{"compound": "Ta3HfC4", "space_group": "#221", "method": "PET-OMAD-S (machine-learned potential)", "S-wave velocity of the polycrystalline material [km/s]": 3.362, "Debye characteristic temperature from elastic data [K]": 497.6}